We ran r²SCAN+rVV10 with HSE06 band edges on monolayer BiOI on RhTe2 (remark: this method failed a lab check: a barrier's change between two contacts, against spectra) and found that its electron Schottky barrier is 0.113 eV. When ZrTa$_{2}$Co$_{9}$ [R$\bar{3}$m, no. 166] is calculated with r²SCAN + spin-orbit coupling, the m$_{orb}$(Zr) for M ∥ c is -0.027 Bohr magnetons and the μ$_{orb}$ of Zr (spins ∥ a) is -0.041 Bohr magnetons. When Ba$_{2}$AgCuSe$_{2}$F$_{2}$ [P$\bar{4}$m2, no. 115] is calculated with GW (G0W0@r²SCAN), the calculated VBM–CBM gap is 2.8 eV. When ZrWCr [Imma] is calculated with r2SCAN (remark: The state that began with all its spins parallel has lost its moments, and lies 49 meV per spin above this order in r2SCAN, which is far less than parallel spins do in the model. So its spins don't follow the model, and none of these values can be relied on), the Néel transition temperature is 383 K. We ran r2SCAN on InS [R3m, no. 160] and found that its polaron mass for holes is 0.84 m_0. When K$_{3}$CeCd$_{2}$O$_{6}$ [C2/m, no. 12] is calculated with r2SCAN, the magnetisation μ$_{0M}$ is 0.062 T. When La$_{3}$CoGa$_{2}$ [C2/c, no. 15] is calculated with r2SCAN, the mean Bader atomic volume of lanthanum is 26.4 Å3, the mean Bader atomic volume of cobalt is 21.0 Å3 and the mean Bader atomic volume of gallium is 27.3 Å3. We ran r²SCAN + spin-orbit coupling on Mn3Pt12In [P4/mmm] and found that its MAE per unit volume is 0.29 MJ/m³, its magnetic anisotropy energy (MAE) is 0.15 meV per magnetic atom, its anisotropy field B$_{a}$ is 1.1 T, its magnetic hardness parameter √(K/(μ₀M_s²)) is 0.91 and its theoretical (BH)_max is 89 kJ/m³.